Compound; Symmetry; System; Method; Volume [Å³/atom]
ordered Sr0.5Ca0.5TiO3; Cmmm; +1% biaxial strain in the (001) plane; r²SCAN; 11.8
PbSnSe2; R-3m; +2.4% uniaxial strain along [11-20]; PBE; 29.1
CoFeB; Ima2; -; PBEsol; 8.5
Ag2AuSb; P3m1; -; r²SCAN; 19.9